Computed values

compound & space group & case & functional & remark & maximum S²σ/τ at 300 K [×10¹⁰ W/(m K² s)] & maximum S²σ/τ at 600 K [×10¹⁰ W/(m K² s)] & maximum S²σ/τ at 900 K [×10¹⁰ W/(m K² s)] \\
\hline
Ba$_{2}$TeSe & Pmmn, No. 59 & electrons in the conduction band & HSE06 + SOC & - & 10 & 28 & 51 \\
alpha-MoSi2 & I4/mmm & electrons & HSE06 + SOC & - & 0.00018 & 0.096 & 0.79 \\
ZnHgS$_{2}$ & I$\bar{4}$2d, No. 122 & positive charge carriers (holes) & r²SCAN + SOC & The undoped crystal's own electrons and holes change the coefficient by 10 μV/K or more up to 10¹⁸ per cm³ at 900 K, and the second set's often at heavier doping and lower temperature too. Those values hang on the gap, and on giving electrons and holes the same relaxation time. r2SCAN usually makes a gap too narrow. HSE06 gives these bands a gap of 1.62 eV & 14 & 40 & 70 \\
CuScW2O8 & P-1 & holes & HSE06 + SOC & - & 7.0 & 13 & 14 \\
Cu3Au-type PbPt$_{3}$ & - & positive charge carriers (holes) & r²SCAN + SOC & The undoped crystal's own electrons and holes change the coefficient by 10 μV/K or more up to 10²¹ per cm³ at 300 K, up to 10²¹ at 600 K and up to 10²¹ at 900 K, and the second set's often at heavier doping and lower temperature too. Those values hang on the overlap, and on giving electrons and holes the same relaxation time. HSE06 gives these bands no gap & 6.8 & 14 & 12 \\
InCu$_{2}$BS$_{4}$ & I$\bar{4}$, No. 82 & electrons in the conduction band & r²SCAN + SOC & - & 3.4 & 11 & 18 \\
ScCuSrSe$_{3}$ & P2$_{1}$/m, No. 11 & positive charge carriers (holes) & r²SCAN + SOC & The undoped crystal's own electrons and holes change the coefficient by 10 μV/K or more up to 10¹⁸ per cm³ at 600 K and up to 10¹⁹ at 900 K, and the second set's often at heavier doping and lower temperature too. Those values, of which some even have their sign reversed, hang on the gap, and on giving electrons and holes the same relaxation time. r2SCAN usually makes a gap too narrow. HSE06 gives these bands a gap of 1.27 eV & 9.9 & 16 & 21 \\
Al$_{2}$SrSi$_{2}$ & P$\bar{3}$m1, No. 164 & positive charge carriers (holes) & r²SCAN + SOC & The undoped crystal's own electrons and holes change the coefficient by 10 μV/K or more up to 10²⁰ per cm³ at 300 K, up to 10²⁰ at 600 K and up to 10²¹ at 900 K, and the second set's often at heavier doping and lower temperature too. Those values, of which some even have their sign reversed, hang on the overlap, and on giving electrons and holes the same relaxation time. r2SCAN can close a real gap. HSE06 gives these bands no gap & 6.3 & 18 & 25 \\